Simulation summary

Compound; Space group; System; Method; Remark; Calculated band gap [eV]; lab value
monoclinic PbSnMg2S2Se2; Cm; -; HISS; -; 1.82; -
rhombohedral Zn3Be2Se4Te; R3m; -; HSE06; -; 2.53; -
tetragonal CaB2C2; I4/mcm; -; PBEsol0; -; 1.61; -
triclinic ordered CuAl0.5In0.5Se0.5S0.5Te; P1; -; r²SCAN; -; 0.70; -
tetragonal Ca2LiPSe; P4/mmm; under biaxial strain of -1.5% in the (001) plane; r²SCAN; -; 1.78; -
rhombohedral CdS; R3m; -; DSH; -; 2.54; CdS (hexagonal, P63mc): band gap 2.42 eV
tetragonal ordered Rb0.5Li0.5Br; P4/nmm; -; DD-RSH-CAM; -; 6.91; -
hexagonal VW3C4; P-6m2; -; LDA (VWN); -; 0.00; -
In2Ga3AlSb6; P3m1; -; HSE06; -; 0.37; -
orthorhombic Pd3K2Se4; Fmmm; -; HSE06; -; 1.53; -
monoclinic Sc2LaCs3S6; Cm; -; HSE06; -; 3.06; -
trigonal Al6PAs4Sb; P3m1; -; HSE06; -; 1.21; -
tetragonal ordered LiIn0.75Ga0.25; P4/mmm; -; HSE06; -; 0.00; -
rhombohedral ordered Hg0.25Zn0.75Se0.5Te0.5; R3m; under uniaxial strain of +2% in the [1-100] direction, other dimensions fixed; r2SCAN+D3(BJ); doubtful: so small a gap may close between the k-points; 0.02; -
MoPt2; Immm; +1.6% biaxial strain in the (100) plane; HSE06; -; 0.00; -
triclinic NS2O; P-1; -; LDA; -; 1.93; -